Computed values

- wurtzite MgTe (P63mc): HSE06 with spin-orbit coupling calculated band gap 3.12 eV [experimental value: band gap 3.49 eV (β, wurtzite, direct)]
- BeClF (Cmc21): DFT-HSE06 calculated band gap 8.27 eV
- Mn5O8 (manganese oxide) (C2/m, no. 12): PBE+U calculated band gap 0.56 eV
- TlNO3 (P31, no. 144): evGW0 calculated band gap 6.35 eV
- Cu2MgZrO4 (copper magnesium zirconium oxide) (P-3m1, no. 164): r2SCANh calculated band gap 0.32 eV
- Bi3O4I (P4/mmm): an optimally tuned hybrid with spin-orbit coupling calculated band gap 2.28 eV
- La-Y-Pt compound La2YPt2 (P4/mbm, no. 127): DFT-PBE calculated band gap 0.00 eV
- NbN (niobium nitride) (P63/mcm, no. 193): DFT-PBE calculated band gap 0.00 eV [experimental value: NbN (δ, cubic, Fm-3m): band gap 0 eV (a metal, no gap)]
- Th-V-Fe compound Th2V2Fe15 (R-3m, no. 166): DFT-r2SCAN calculated band gap 0.00 eV
- La2Y2N2S3 (C2/m): DFT-PBE calculated band gap 1.24 eV
- double perovskite Ba2CaTeO6: HSEsol calculated band gap 5.55 eV
- CdSiP2 chalcopyrite: DFT-HSE06 calculated band gap 2.01 eV [experimental value: band gap 2.2 eV (chalcopyrite, 0 K)]
- YHBr2 (P63/mmc, no. 194): HSE06+D3 calculated band gap 4.55 eV
- La-Au-Bi compound LaAuBi2 (P4/nmm, no. 129): DFT-HSE06 calculated band gap 0.00 eV
- TlAuSe2 (thallium gold selenide) (P21/c, no. 14): r2SCAN+rVV10 calculated band gap 0.24 eV
- CsCuCdSe2 (cesium copper cadmium selenide) (I-4m2, no. 119): DFT-HSE06 calculated band gap 2.04 eV